Calculated properties

Crystal & System & Functional & Remark & Result \\
\hline
a-InGaZnO4 (low density, 5.24 g/cc) & In atom (bonded to 6 O at 2.11 to 2.28 Å), melt-quench model no. 8, without defects & LAK on r2SCAN geometries & such values missed their lab check, which had only other elements; a learned potential made the glass & nuclear quadrupole interaction constant C_Q(¹¹⁵In) -148 MHz \\
amorphous In-Ga-Zn-O (In:Ga:Zn = 10:1:1) & In atom (neighbours O at 2.15, 2.18, 2.20, 2.20, 2.28 and 2.32 Å; nearest metal In at 3.18 Å; 3.63 Å from the defect) at interstitial H (charge +1; as a hydroxyl; nearest metals In at 2.5 Å, In at 2.6 Å, In at 2.6 Å, In at 2.9 Å and In at 3.1 Å) & r2SCAN & such values missed their lab check, which had only other elements; a learned potential made the glass; the sign means little, as η is near 1 & nuclear quadrupole interaction constant C_Q(¹¹⁵In) -108 MHz; quadrupolar asymmetry 0.93 \\
amorphous In-Ga-Zn-O (In:Ga:Zn = 3:2:1) & In atom (bonded to 6 O; 3.82 Å from the defect) at interstitial H (charge -1; as H on metal; nearest metals In at 1.9 Å, In at 2.0 Å, Ga at 2.8 Å, Ga at 3.0 Å and In at 3.5 Å) & HSE06 on r2SCAN geometries & such values missed their lab check, which had only other elements; a learned potential made the glass; the structure isn't a minimum in HSE06; usually not the lowest form at this charge & nuclear quadrupole interaction constant C_Q(¹¹⁵In) -177 MHz \\
amorphous-phase In2O3 & In atom (bonded to 5 O; 3.25 Å from the defect) at interstitial H (charge +1; as a hydroxyl; nearest metals In at 2.6 Å, In at 2.6 Å, In at 2.7 Å, In at 3.1 Å and In at 3.3 Å) & HSE06 on r2SCAN geometries & such values missed their lab check, which had only other elements; a learned potential made the glass & nuclear quadrupole interaction constant C_Q(¹¹⁵In) -124 MHz \\
a-InGaO (In:Ga = 3:1) & In atom (bonded to 6 O at 2.15 to 2.47 Å), melt-quench model no. 1, without defects & HSE06 on r2SCAN geometries & such values missed their lab check, which had only other elements; a learned potential made the glass & nuclear quadrupole interaction constant C_Q(¹¹⁵In) 214 MHz \\
amorphous In-Ga-Zn-O (In:Ga:Zn = 4:1:1) & In atom (bonded to 4 O; 3.60 Å from the defect) at an O vacancy (charge 0; the missing O was bonded to 1 In and 2 Ga; nearest metals Ga at 1.4 Å, In at 1.9 Å, Ga at 2.0 Å, In at 3.5 Å and In at 3.6 Å) & r2SCAN & such values missed their lab check, which had only other elements; a learned potential made the glass & nuclear quadrupole interaction constant C_Q(¹¹⁵In) -159 MHz; quadrupolar asymmetry 0.60 \\
amorphous In-Ga-Zn oxide (In:Ga:Zn = 5:1:6) & In atom (bonded to 6 O at 2.08 to 2.33 Å) (the lower in coupling of 2 such), defect-free, quenched sample 3 & r2SCAN with semicore states & such values missed their lab check, which had only other elements; a learned potential made the glass & nuclear quadrupole interaction constant C_Q(¹¹⁵In) -252 MHz \\
amorphous In-Ga-Zn-O (In:Ga:Zn = 3:1:2) & In atom (bonded to 5 O; 3.92 Å from the defect) at an O vacancy holding one H (charge +1; as H on metal; the missing O was bonded to 3 In; nearest metals In at 2.0 Å, In at 2.0 Å, In at 2.2 Å, Ga at 3.5 Å and Zn at 3.7 Å) & HSE06 on r2SCAN geometries & such values missed their lab check, which had only other elements; a learned potential made the glass & nuclear quadrupole interaction constant C_Q(¹¹⁵In) 218 MHz \\
amorphous In-Ga-Zn-O (In:Ga:Zn = 2:3:1) & In atom (bonded to 6 O at 2.08 to 2.40 Å), melt-quench model no. 1, without defects & LAK on r2SCAN geometries & such values missed their lab check, which had only other elements; a learned potential made the glass & nuclear quadrupole interaction constant C_Q(¹¹⁵In) 329 MHz \\
a-InGaO (In:Ga = 1:2) & In atom (bonded to 6 O; 2.72 Å from the defect) at interstitial H (charge -1; as a hydroxyl; nearest metals In at 2.4 Å, In at 2.7 Å, In at 2.7 Å, In at 2.8 Å and In at 3.0 Å) & LAK on r2SCAN geometries & such values missed their lab check, which had only other elements; a learned potential made the glass; it may ionize in a larger cell; metals trap two of the electrons, and in HSE06 such forms are almost never as stable as charge +1; includes a lasting rearrangement of the glass & nuclear quadrupole interaction constant C_Q(¹¹⁵In) -218 MHz \\
a-InZnO (In:Zn = 2:1) & In atom (bonded to 6 O at 2.08 to 2.56 Å), melt-quench model no. 1, without defects & LAK on r2SCAN geometries & such values missed their lab check, which had only other elements; a learned potential made the glass; the sign means little, as η is near 1 & nuclear quadrupole interaction constant C_Q(¹¹⁵In) 210 MHz \\
a-InGaO (In:Ga = 1:1) & In atom (with a share of the trapped electrons; neighbours O at 2.07, 2.21, 2.31 and 2.58 Å; nearest metal Ga at 2.70 Å; 2.06 Å from the defect) at an O vacancy holding one H (charge -1; as H on metal; the missing O was bonded to 4 In; nearest metals In at 2.1 Å, In at 2.3 Å, In at 2.3 Å, In at 2.6 Å and Ga at 3.1 Å) & r2SCAN & such values missed their lab check, which had only other elements; a learned potential made the glass; it may ionize in a larger cell; metals trap two of the electrons, and in HSE06 such forms are almost never as stable as charge +1 & nuclear quadrupole interaction constant C_Q(¹¹⁵In) -354 MHz; quadrupolar asymmetry 0.08 \\